With r2SCAN+rVV10, we obtain for one adsorbed bismuth atom at a step with a triangular microfacet (B type) on the (111) surface of gold a nearest-neighbor Au distance at the step foot of 2.85 Å, a QTAIM charge at the foot of the step of 0.60 e and a magnitude of the Hirshfeld spin moment at the step's foot of 0.00 μB.